compound; symmetry; system; theory; remark; surface energy σ [J/m²]
hexagonal Ge3LaV; No. 194; (10-10)-oriented surface; DFT-PBEsol; -; 1.20
tetragonal MgN2Ta; No. 141; (0 0 1)-oriented surface; DFT-r2SCAN; -; 1.34
Lu3AlO6; R-3; (11-20) surface; DFT-PBEsol; -; 1.55
triclinic GeMn5; No. 2; (2 -1 1)-oriented surface; DFT-r2SCAN; -; 1.47
NiAsO3; P1; (11-1) surface; r²SCAN+U; may be polar; 0.92
tetragonal Co2Ga4Mn; No. 123; (1 0 2)-oriented surface; DFT-r2SCAN; -; 1.64
tetragonal Cu3Ti2; No. 129; (1 1 2)-oriented surface; DFT-PBEsol; -; 2.18
Föppl-structure lithium peroxide; -; (20-21)-oriented surface; r²SCAN+rVV10; may be polar; 1.11